Simulation summary

crystal, case, functional, remark, "total energy gain from adding 2 free F atoms, charge state +1 throughout [eV]"
(V_O + 2F) defect near the interface of orthorhombic HfO₂(100) on an amorphous SiO₂ layer, "in orthorhombic HfO₂, 0.3 Å from interface 1", r2SCAN meta-GGA, one site in one model; includes a wider rearrangement of the stack; not checked against measurements, 9.26